DFT results

compound, case, method, remark, IR intensity per cell from the dynamic dipole normal to the surface [km/mol]
amorphous SiO2 surface model (OH coverage = 4.1 nm⁻²), "band of the Si-O stretch of OH bonded to Si (the lower in wavenumber of 2 such; 2 modes per cell) at the reacting site after the step O-H* + SiMe3(OMe) → O-SiMe2(OMe)* + CH4, simulation cell of 1.5 nm²", PBEsol, "not checked against measurements; one small patch, and a learned potential made the glass; the product may have lower forms", 16